Task: estimate the PBEsol result for substitutional tungsten on the titanium site (W$_{\mathrm{Ti}}$) in titanium niobium carbide TiNbC$_{2}$ (R$\bar{3}$m, #166) (1-in-7 replacement).
Answer: substitutional energy 1.79 eV

Q: What does LDA give for the (100) face of ordered Sn$_{0.5}$Ge$_{0.5}$ (Pmma, #51) (H-capped slab of thickness 10.8 Å)?
A: The electron affinity (EA) is 4.15 eV.

Task: estimate the revPBE result for the (010) face of titanium palladium silicide TiPdSi$_{2}$ (Pmc2$_{1}$, #26) (film 9.5 angstroms in thickness).
Answer: calculated band gap 0.00 eV

Task: estimate the r2SCAN result for D019 Co$_{3}$W.
Answer: N(E) within ~0.4 eV of E$_{F}$ 0.598 states/eV per atom, near-E$_{F}$ spin polarization -0.15 % and maximum site-projected spin moment 0.624 Bohr magnetons

Q: What does r2SCAN give for a neutral indium-on-silver antisite defect (In$_{\mathrm{Ag}}$) in intermetallic Li$_{2}$AgIn (F$\bar{4}$3m, #216) (32-atom simulation cell)?
A: The mean radial shift ⟨Δr⟩ of the defect's first neighbours (negative if inward) is 0.071 angstrom and the maximum host-atom displacement Δr$_{max}$ is 0.073 angstrom.

Q: What does PBEsol give for Fe3CoPdNi (Amm2)?
A: The N(E) within ~0.2 eV of E$_{F}$ is 0.890 states/eV per atom, the near-E$_{F}$ spin polarization is -66.21 % and the maximum site-projected spin moment is 2.817 Bohr magnetons.

Q: What does r2SCAN give for a neutral silicon vacancy (V$_{\mathrm{Si}}$) in elemental silicon-III (32-atom simulation cell, with respect to the elemental phases)?
A: The formation energy E$_{f}$ is 2.40 eV.
In experiments on Si (Fd-3m), the vacancy formation energy is 3.6 eV (error 0.2 eV).

Task: estimate the PBE result for intermetallic CoCuAl$_{2}$ (Pmn2$_{1}$, #31) (remark: doubtful: it includes the strain energy of another functional's geometry).
Answer: formation energy per atom -0.30 eV/atom

Q: What does r2SCAN+D3(BJ)-ATM give for substitutional tellurium on the arsenic site (Te$_{\mathrm{As}}$) in Al$_{3}$AsP$_{2}$ (P3m1, #156) (1-in-4 replacement)?
A: The calculated maximum bandgap in the neighbourhood of the Fermi energy is 1.452 eV and the calculated electronic gap between occupied and empty levels is 0.000 eV.

Q: What does Stillinger-Weber (force field) give for the (110) face of zinc blende ZnS (F$\bar{4}$3m, #216) (film 15.1 angstroms in thickness)?
A: The surface energy σ is 1.19 J/m².

Q: What does r2SCAN give for a neutral silicon-on-iridium antisite defect (Si$_{\mathrm{Ir}}$) in titanium iridium silicide Ti$_{3}$IrSi$_{4}$ (Pm, #6) (32-atom simulation cell)?
A: The mean radial shift ⟨Δr⟩ of the defect's first neighbours (negative if inward) is 0.000 angstrom and the maximum host-atom displacement Δr$_{max}$ is 0.299 angstrom.

Task: estimate the HSE06@PBE result for a nanosheet of lithium bismuth bromide LiBiBr$_{4}$ (C2/m, #12) (2-layer slab).
Answer: calculated band gap 3.27 eV

Task: estimate the r2SCAN result for substitutional zinc on the aluminum site (Zn$_{\mathrm{Al}}$) in intermetallic CoAgAl$_{2}$ (P4/mmm, #123) (1-in-16 replacement).
Answer: substitutional energy 0.61 eV

Q: What does r2SCAN give for a neutral Ni-on-Si antisite (next to 1 Co and 3 Ni) in CoNiSi4 (P-1) (36-atom cell)?
A: The N(E) within ~0.4 eV of E$_{F}$ is 0.294 states/eV per atom.

Task: estimate the PBE0@PBE result for YOBr (yttrium oxide bromide) (P4/nmm, #129).
Answer: calculated band gap 6.70 eV

Q: What does GFN1-xTB (tight binding) give for the molybdenum niobium sulfide MoNbS$_{4}$ (P$\bar{6}$m2, #187)?
A: The N(E) within ~0.4 eV of E$_{F}$ is 0.469 states/eV per atom.